First-principles data

[GGA-PBEsol] Cu₄ZnCdGe₂S₂Se₆ (Cm, monoclinic): V/N = 21.2 Å³ per atom